Calculated properties

[GFN1-xTB (tight binding)] ordered GaP0.5As0.5 (Pmn2_1), +1.6% uniaxial strain along [010]: strain energy per atom = 1.555 meV/atom, applied uniaxial stress (σ > 0 for tension) = 1.351 GPa
[MACE-MPA-0 (machine-learned potential)] HfZrGe2O8 (I-4), +2% biaxial strain in the (100) plane: strain energy per atom = 9.164 meV/atom, mean in-plane normal stress in the tension-positive convention = 6.655 GPa
[PET-OMAD-S (machine-learned potential)] cubic Rb3Bi (Fm-3m), +0.8% uniaxial strain along [110]: strain energy per atom = -0.175 meV/atom, applied uniaxial stress (σ > 0 for tension) = -0.097 GPa
[SevenNet-l3i5+D3(BJ) (machine-learned potential)] InAl3As4 (Cm), +2% uniaxial strain along [001]: strain energy per atom = 2.348 meV/atom, applied uniaxial stress (σ > 0 for tension) = 1.565 GPa
[PBEsol] HfSnGe2O8 (I-4), -1.6% uniaxial strain along [001]: strain energy per atom = 2.104 meV/atom, applied uniaxial stress (σ > 0 for tension) = -3.858 GPa
[PET-OMAD-S (machine-learned potential)] Cu2GaScO4 (P-3m1), +5.4% shear strain between [11-20] and [0001]: strain energy per atom = 2.031 meV/atom, shearing stress = 1.138 GPa
[SevenNet-0 (machine-learned potential)] PtNi3SiGe3 (Pm), -2.4% uniaxial strain along [001]: strain energy per atom = 1.666 meV/atom, applied uniaxial stress (σ > 0 for tension) = -1.582 GPa
[SevenNet-0+D3(BJ) (machine-learned potential)] Ba2S3 (I4_1md), +4.5% uniaxial strain along [001], other dimensions held: strain energy per atom = 11.03 meV/atom, applied uniaxial stress (σ > 0 for tension) = 2.515 GPa
[PBE] V6GaSi (Pm-3), +3% biaxial strain in the (001) plane, other dimensions held (remark: doubtful): strain energy per atom = 27.87 meV/atom
[CHGNet 0.3.0 (machine-learned potential)] LiV2O4 spinel, -3% uniaxial strain along [001]: strain energy per atom = -0.128 meV/atom, applied uniaxial stress (σ > 0 for tension) = -0.539 GPa
[r2SCAN] YLuTa2O8 (C2), +2.4% biaxial strain in the (001) plane, other dimensions held (remark: doubtful): strain energy per atom = 13.43 meV/atom
[HSE06] InScAl2N4 (P3m1), -1% biaxial strain in the (10-10) plane (remark: doubtful: it includes the strain energy of another functional's geometry): strain energy per atom = -2.185 meV/atom
[MACE-MPA-0 (machine-learned potential)] Pd3NiGe2Si2 (Pm), -1% biaxial strain in the (001) plane: strain energy per atom = 1.655 meV/atom, mean in-plane normal stress in the tension-positive convention = -1.804 GPa
[PBEsol] Mg2ZnO3 (P-3m1), -0.5% uniaxial strain along [0001]: strain energy per atom = 0.247 meV/atom, applied uniaxial stress (σ > 0 for tension) = -1.449 GPa
[PBE] GeSiN2O (P2_1), +1.2% biaxial strain in the (001) plane: strain energy per atom = 2.800 meV/atom, mean in-plane normal stress in the tension-positive convention = 2.876 GPa
[PBEsol] MgCdZn2O4 (Cm), -3% uniaxial strain along [010]: strain energy per atom = 3.783 meV/atom, applied uniaxial stress (σ > 0 for tension) = -3.088 GPa
[LDA] 1T-HfS2 (P-3m1), +1.12% shear strain between [1-100] and [11-20]: strain energy per atom = 0.519 meV/atom, shearing stress = 0.698 GPa
[PBEsol] RbNaCO3 (P3m1), -1.5% uniaxial strain along [0001]: strain energy per atom = 0.409 meV/atom, applied uniaxial stress (σ > 0 for tension) = -0.459 GPa
[PBE] InGaAs2 (R3m), -4.5% biaxial strain in the (0001) plane: strain energy per atom = 43.02 meV/atom, mean in-plane normal stress in the tension-positive convention = -6.086 GPa
[PBE] PbSnSeTe (P4/mmm), +1% uniaxial strain along [110]: strain energy per atom = 1.078 meV/atom, applied uniaxial stress (σ > 0 for tension) = 1.050 GPa
[PET-OMat-S (machine-learned potential)] In3Ga4P7 (R3m), -4.5% biaxial strain in the (0001) plane, other dimensions held: strain energy per atom = 52.74 meV/atom, mean in-plane normal stress in the tension-positive convention = -8.872 GPa
[PET-OMAD-S (machine-learned potential)] rock-salt TiN (Fm-3m), +3% biaxial strain in the (110) plane: strain energy per atom = 26.58 meV/atom, mean in-plane normal stress in the tension-positive convention = 14.23 GPa
[PBE] CuGaS2 (P3m1), -1% biaxial strain in the (10-10) plane: strain energy per atom = 1.470 meV/atom, mean in-plane normal stress in the tension-positive convention = -1.236 GPa
[LDA] Ag2SiTeO6 (R3), +1.2% biaxial strain in the (0001) plane (remark: doubtful): strain energy per atom = 2.883 meV/atom
[SevenNet-0 (machine-learned potential)] ordered ZnS0.5Se0.5 (R3m), +1.2% uniaxial strain along [0001]: strain energy per atom = 0.896 meV/atom, applied uniaxial stress (σ > 0 for tension) = 1.093 GPa
[rigid-ion Morse (force field)] ordered Zr0.5Ti0.5O2 (Pmn2_1), -1% biaxial strain in the (001) plane: strain energy per atom = 2.551 meV/atom, mean in-plane normal stress in the tension-positive convention = -3.519 GPa
[Stillinger-Weber (force field)] ordered ZnS0.875Se0.125 (P3m1), +3% uniaxial strain along [0001], other dimensions held: strain energy per atom = 6.083 meV/atom, applied uniaxial stress (σ > 0 for tension) = 3.156 GPa
[PET-OMat-S (machine-learned potential)] InAlGa2S6 (Cm), -1.5% uniaxial strain along [010]: strain energy per atom = 1.574 meV/atom, applied uniaxial stress (σ > 0 for tension) = -1.603 GPa
[PBEsol] Ca2RuO4 (Cmce), +1% biaxial strain in the (001) plane (remark: doubtful): strain energy per atom = 1.463 meV/atom, mean in-plane normal stress in the tension-positive convention = 2.146 GPa
[LDA] CoAl3 (P4/mmm), +2.4% biaxial strain in the (001) plane (remark: doubtful): strain energy per atom = 10.70 meV/atom
[PBEsol] CdZnIn4O8 (F-43m), +1.5% uniaxial strain along [001], other dimensions held: strain energy per atom = 1.840 meV/atom, applied uniaxial stress (σ > 0 for tension) = 2.748 GPa
[PET-MAD-S 1.6 (machine-learned potential)] MgZnSnSe4 (I-4), +2.25% shear strain between [001] and [100]: strain energy per atom = 1.199 meV/atom, shearing stress = 0.622 GPa